{"formula": "otherwise H-passivated Si(001)-2×1 surface with rebonded SB steps", "case": "reaction C2H4(g) → C2H4* (addition to dangling bonds; one C atom bonds to each site) at the two atoms of the upper terrace's last dimer (bare Si and bare Si), 4.73 nm² cell", "xc": "HSE06-D3(BJ)//r2SCAN+rVV10 with a CCSD(T) cluster correction", "remark": "r2SCAN+rVV10 missed its lab check on barriers", "activation barrier (from the adsorbed state) [eV]": 0.08, "transition-state energy (relative to the separated reactants) [eV]": -0.18, "reverse barrier [eV]": 1.99}
{"formula": "IGZO", "sg": "No. 160", "case": "Ga vacancy, ordered model, charge -3, no free-carrier scattering, 1e20 defects/cm³", "xc": "HSE06 (partly with r2SCAN force constants) + T-matrix and Boltzmann transport", "remark": "the same calculation in r2SCAN missed its lab check on dopants that give free carriers; the defect's scattering is probably a little low; the real, disordered material conducts heat much less well; a lower structure may have been missed; this charge state may not be the stable one", "mean phonon-defect scattering rate (0.5 THz) [ns⁻¹]": 0.12, "mean phonon-defect scattering rate (1 THz) [ns⁻¹]": 1.9, "mean phonon-defect scattering rate (1.5 THz) [ns⁻¹]": 11, "mean phonon-defect scattering rate (2 THz) [ns⁻¹]": 55}
{"formula": "HF₂⁻ attack on a MoO₂(OH)-OMoO₂OH cluster representing MoO₃ with Mo–O bond rupture in aqueous medium", "case": "3 further explicit waters, etchant at 1 mol/L, an alternative to the lowest path found, a path on which the metal first binds the new group", "xc": "LC-ωPBE-D3(BJ)/SMD//B3LYP-D4", "remark": "this method missed its lab check; the metal has fewer neighbors than in many solids, so may react far more easily than its film; the metal may hold too few waters; ωB97M-V's barriers on metals are below measured ones; forms with a further bridge, which can be much lower, were left out", "Gibbs energy barrier at 25 °C (largest rise from the reactants or any minimum reached first) [kJ/mol]": 24.9}
{"formula": "hexagonal gallium mononitride", "case": "Zn–vacancy defect pair (Zn_Ga–V_Ga), net spin 2 μB at charge -2 and 1 μB at charge -3, in a metastable form at charge -3", "xc": "hybrid DFT (HSE06)", "remark": "the pair isn't bound at some charges; such values missed their lab check", "relaxation energy (charge -2, from the geometry of charge -3) [eV]": 0.56, "Huang Rhys factor (charge -2, from the geometry of charge -3)": 13, "effective phonon energy (charge -2, along the -2/-3 configuration coordinate) [meV]": 36, "relaxation energy (charge -3, from the geometry of charge -2) [eV]": 0.64, "Huang Rhys factor (charge -3, from the geometry of charge -2)": 14, "effective phonon energy (charge -3, along the -2/-3 configuration coordinate) [meV]": 39}
{"formula": "Ga-Zn-O in the amorphous phase (Ga:Zn at. ratio 1:5)", "case": "Zn atom (neighbours O at 1.92, 1.96, 2.00 and 2.08 Å; nearest metal Zn at 2.99 Å), defect-free, quenched sample 6", "xc": "LAK ΔSCF on r2SCAN geometries", "remark": "not checked against measurements; a learned potential made the glass", "core-level Zn 2p binding-energy shift (relative to its element's mean in the defect-free film) [eV]": -0.16}
{"formula": "O vacancy in amorphous In-Ga-Sn-Zn oxide (In:Ga:Sn:Zn = 2:1:1:2)", "case": "Fermi level at the conduction band minimum, against ½O2", "xc": "HISS", "remark": "a learned potential made the glass; not checked against measurements; some of its traps are shallow in r2SCAN, and may ionise in a larger cell", "standard deviation over sites of the formation energy (charge 0) [eV]": 0.47}
{"formula": "clean Ni(111)", "case": "ordered monolayer of the phosphonic acid C6H7O3P (R-PO(OH)2 → RPO3* + H2, R = phenyl), 4.81 molecules per nm², 2 per cell", "xc": "rev-vdW-DF2", "remark": "not checked against measurements; uncertain by about 0.2 μB", "change in the ferromagnetic slab's spin moment on coating [μB per molecule]": 0.8}
{"formula": "a-In₂O₃", "case": "O atom (bonded to 3 In; 3.32 Å from the defect) at an O vacancy with one H 3.3 Å away (charge -1; as H on metal; the missing O was bonded to 3 In; the metals nearest to the vacant site are In at 1.4 Å, In at 1.9 Å, In at 2.3 Å, In at 3.1 Å and In at 3.8 Å)", "xc": "LAK on r2SCAN geometries", "remark": "such values missed their lab check; a learned potential made the glass; metals trap two of the electrons, and in HSE06 such forms are almost never as stable as charge +1", "quadrupole coupling C_Q of ¹⁷O [MHz]": 3.73}
{"formula": "bare Al(111)", "case": "ordered monolayer of the thiol C4H10S (R-SH → RS* + ½ H2, R = butyl)", "xc": "rev-vdW-DF2", "remark": "this kind of calculation missed its lab check", "packing density with the lowest energy per molecule (out of 3.63, 4.15 and 4.84) [molecules/nm²]": 3.63}
{"formula": "SiH₃SiH₂ adsorbed on Si-terminated TaSi₂(101̄2) precovered with 7.9 Br per nm²", "case": "1.53 nm² cell", "xc": "rev-vdW-DF2", "remark": "the surface itself rearranges; an adsorbed state may be short-lived; the layer has a lower arrangement that the search missed; may include a further rebuilding of the surface", "shortest bond from adsorbate Si to surface Si [Å]": 2.43, "longest Si-H bond length within the adsorbate [Å]": 1.50, "Si-Si bond length within the adsorbate [Å]": 2.35}
{"formula": "In-Zn-O in the amorphous phase (In:Zn at. ratio 1:5)", "case": "60 Zn atoms, defect-free, quenched sample 5", "xc": "HSE06 on r2SCAN geometries", "remark": "such values missed their lab check; a learned potential made the glass", "mean size of the quadrupole coupling C_Q of ⁶⁷Zn (over all) [MHz]": 19.4, "mean size of the quadrupole coupling C_Q of ⁶⁷Zn (over the 52 bonded to 4 O) [MHz]": 20.3, "mean size of the quadrupole coupling C_Q of ⁶⁷Zn (over the 8 bonded to 5 O) [MHz]": 13.7}
{"formula": "initially unpassivated silver (111) surface with hydrogen adsorbed to an areal density of 6.9 atoms/nm²", "case": "0.86 nm² cell", "xc": "rev-vdW-DF2//r2SCAN+rVV10", "remark": "r2SCAN+rVV10 missed its lab check on level shifts", "work function [eV]": 4.91, "change in work function from the unmodified surface [eV]": 0.17}
{"formula": "monoclinic HfO2", "sg": "P21/c", "case": "Al on Hf's site next to interstitial Cu, charge +1, spin 1/2, about C1 symmetry, nucleus: Hf with 7 O at 2.04 to 2.22 Å, 3.88 Å from the atom with the most spin", "xc": "DD-PBE0 on HSE06 geometries", "net spin on the atom (in its Voronoi cell) [electrons]": 0.003}
{"formula": "Si2CN4", "sg": "Aea2", "case": "interstitial Cu", "xc": "hybrid DFT (HSE06)", "remark": "a lower state may be missing; less sure for a partly filled d or f shell; the carriers may be the host's own; a charge may not be stable; the host's gap may be too narrow; this method missed its lab check", "transition level above valence band (-1/-2) [eV]": 4.52, "transition level below conduction band (-1/-2) [eV]": 1.26, "transition level above valence band (-2/-3) [eV]": 4.85, "transition level below conduction band (-2/-3) [eV]": 0.94}
{"formula": "vapor-phase conversion of Ta(CH₃)₃Cl₂ and GeH₃ into Ta(CH₃)₃Cl and GeH₃Cl by an abstraction mechanism", "xc": "PW6B95-D3(BJ)//ωB97X-D3(BJ)", "remark": "the same calculation in ωB97M-V missed its lab check on activation energies; a structure keeps a stray imaginary mode; strong spin-orbit coupling is left out", "activation enthalpy at 298 K (from separated reactants, doublet path) [kJ/mol]": 16.7}
{"formula": "oxygen vacancy near the a-La₂O₃/a-HfO₂ interface", "case": "2.2 Å into the amorphous HfO2 from interface 2, at a site bonded to 4 Hf", "xc": "HISS", "remark": "one site in one model; a metastable level in HSE06; the same calculation in HSE06 missed its lab check", "transition level above valence band of amorphous La2O3 (+1/0) [eV]": 3.78}
{"formula": "a Si vacancy near the interface of HfO2/SiO2 on Si(110)", "case": "4.4 Å into the Si from interface 4, the lower (110) face of Si against SiO2, at a site bonded to 4 Si", "xc": "DFT (r2SCAN)", "remark": "one site in one model; a nearby site is lower; a lower state of another sort isn't counted; a broken-symmetry spin state; the same calculation in HSE06 missed its lab check", "transition level above valence band of Si (0/-1) [eV]": 0.49}
{"formula": "Cl- and NH-bearing β-Si₃N₄(0001) (6.0 and 6.0 per nm² respectively)", "case": "recoil ejection of SiCl from the surface, kick along the outward normal to the group SiCl as a whole, which has 3 Si-N bonds to the surface and whose Si lies 1.80 Å below the highest atom, 1.50 nm² cell at 0 K, one trajectory after a recoil of 33.22 eV", "xc": "r2SCAN molecular dynamics", "angle of its flight from the normal (as the Si comes clear) [degrees]": 44, "kinetic energy of its lateral motion (as the Si comes clear) [eV]": 1.01, "kinetic energy of the slab (as the Si comes clear) [eV]": 2.04, "largest displacement in the slab (as the Si comes clear) [Å]": 1.07}
{"formula": "amorphous In-Ga-Zn oxide (In:Ga:Zn = 1:1:4)", "case": "O atom (bonded to 1 In, 1 Ga and 1 Zn; 3.15 Å from the defect) at an O vacancy (charge +2; the missing O was bonded to 2 In and 2 Zn; nearest metals Zn at 2.2 Å, Zn at 2.2 Å, Ga at 2.7 Å, In at 2.8 Å and In at 2.9 Å)", "xc": "DFT (r2SCAN)", "remark": "not checked against measurements; a learned potential made the glass; without the cell's charged background, about 0.2 eV higher per unit of positive charge; with the core hole its sign may differ", "initial-state O 1s binding-energy shift (relative to its element's mean in the defect-free film) [eV]": 0.03, "initial-state O 1s binding-energy shift (relative to the same atom without the defect) [eV]": 0.39}
{"formula": "pristine AlN(101̄0)", "case": "etch step CCl4(g) → CCl3 (on 2 Al) + Cl (on 1 Al), where the CCl3 is held only through its Cl, with no bond from its C to the surface (CCl4 breaking its C-Cl bond), 0.93 nm² cell", "xc": "rev-vdW-DF2//r2SCAN+rVV10", "remark": "not checked against measurements; a far lower form of the product probably exists", "reverse barrier [eV]": 0.25}
{"formula": "the reaction Mo(CH2CHCHCH2)3(g) + 5 NH3(g) → Mo(s) + 5 HCN(g) + 7 CH4(g)", "xc": "ωB97M(2) with measured sublimation enthalpies", "remark": "the same calculation in ωB97M-V missed its lab check", "reaction enthalpy at 298 K [eV]": 0.31}
{"formula": "CH₃O adsorbed on the Ir(111) surface with 1.9 preadsorbed acetylacetonate ligands per nm²", "case": "1.61 nm² cell, acac: acetylacetonate", "xc": "optB88-vdW//rev-vdW-DF2", "remark": "the same calculation in rev-vdW-DF2 missed its lab check on clean surfaces; the clean surface's cell may differ in width", "change in adsorption energy from the clean surface (positive if weaker) [eV]": -0.21}
{"formula": "near-interface V_O–N complex for a-Al₂O₃ on SnO(001)", "case": "1.1 Å into the amorphous Al2O3 from interface 1", "xc": "HSE06+D3(BJ)", "remark": "one site in one model; shallow levels aren't counted", "stable charge across the gap of SnO [e]": -1}
{"formula": "[Cu(C₁₀H₈N₂)(H₂O)₄]²⁺/[Cu(C₁₀H₈N₂)(H₂O)₂]⁺ + 2 H₂O couple in water", "case": "ligand, in any protonation state: 2,2′-bipyridine", "xc": "r2SCAN-D4/SMD//B3LYP-D4 with no outer waters and a literature proton hydration energy", "remark": "the same calculation in ωB97M-V/SMD missed its lab check; the method's mean absolute error on like measurements is 0.26 V", "standard reduction potential vs SHE [V]": 0.13}
{"formula": "Cl dopant at the O site of amorphous In-Ga-O with cation ratio In:Ga = 1:5", "xc": "HISS", "remark": "a learned potential made the glass; not checked against measurements", "standard deviation over sites of the reaction energy of filling the O vacancy (from ½Cl2, charge 0 when empty and +1 when filled, Fermi level at the conduction band minimum) [eV]": 0.48}
{"formula": "gas-phase abstraction Ru(PhEt)(chd) + F → Ru(cyclo[C(CH2CH2)CHCHCHCHCH])(chd) + HF", "case": "PhEt: ethylbenzene, chd: 1,3-cyclohexadiene", "xc": "ωB97X-D3(BJ)", "C-H distance (reacting bond in the first reactant) [Å]": 1.10, "C-H Mayer bond order (reacting bond in the first reactant)": 0.97, "Hirshfeld charge on the Ru in the first reactant [e]": 0.32, "Hirshfeld charge on the C at the reaction site in the first reactant [e]": -0.12}
{"formula": "tantalum(IV) carbide", "sg": "No. 225", "case": "Ir-for-C substitution", "xc": "PBEsol on r2SCAN geometries", "remark": "not checked against measurements", "solution energy (against bulk Ir and diamond) [eV]": 5.04}
{"formula": "a Ga vacancy near the interface of Al2O3 on In0.5Ga0.5As(110)", "case": "1.0 Å into the In0.5Ga0.5As from interface 1, the upper (110) face of In0.5Ga0.5As against Al2O3, at a site bonded to 3 As + 1 O", "xc": "HISS", "remark": "one site in one model; one charge is only metastable; includes a wider rearrangement of the stack; the carrier is trapped on other atoms nearby; the same calculation in HSE06 missed its lab check", "transition level above valence band of In0.5Ga0.5As (-2/-3) [eV]": 1.09}
{"formula": "ordered Mg₀.₁₂₅Zn₀.₈₇₅Se", "sg": "No. 216", "case": "C-for-Zn substitution, an ordered alloy, on the 24g site with 4 Se neighbours at a mean 2.46 Å, in the growth that favours it most, with chemical potentials relative to the elements of 0 eV for C and -1.67 eV for Zn", "xc": "r2SCAN with HSE06 band edges", "remark": "not checked against measurements", "formation energy with Fermi level at valence band top (charge +2) [eV]": 3.13, "formation energy with Fermi level at valence band top (charge +1) [eV]": 3.79, "formation energy with Fermi level at valence band top (charge 0) [eV]": 5.08, "formation energy with Fermi level at valence band top (charge -1) [eV]": 6.92, "formation energy with Fermi level at valence band top (charge -2) [eV]": 9.91, "formation energy with Fermi level in mid gap [eV]": 5.04}
{"formula": "second intermediate in the aqueous cleavage of the Si-C bond of SiF3-CH2OH (a cluster model of a low-k film, as made or after a plasma) by HF2⁻", "case": "3 further explicit waters, etchant at 1 mol/L, associative path; at this point: adduct", "xc": "ωB97M-V/SMD//B3LYP-D4", "Si-C Wiberg bond order (bond to the leaving group)": 0.66, "intrinsic atomic orbital charge on the central Si [e]": 1.90, "intrinsic atomic orbital charge on the leaving C [e]": -0.48}
{"formula": "Ti-segregated Rh(111)/wz-AlN(0001̄) coincidence interface, N-terminated", "case": "substituting on the most open Rh site, one solute atom per 0.75 nm², matched at 4:3 surface cells, rotated by 30°, AlN strained by -0.1% and -0.1%", "xc": "DFT (r2SCAN)", "remark": "not checked against measurements; an idealized interface, with no sites tried inside the AlN", "segregation energy from a substitutional site in bulk Rh (negative if bound) [eV]": -0.98}
{"formula": "bare zinc-blende ZnS(110)", "case": "Cl atom (bonded to Si, and to Zn of the surface) of intact adsorbed SiMe3Cl, coverage 0.82 per nm²", "xc": "HSE06 ΔSCF on r2SCAN+rVV10 geometries", "remark": "not checked against measurements", "core-level Cl 2p3/2 binding-energy shift (relative to Cl bonded to Si in gaseous SiMe3Cl) [eV]": -0.07}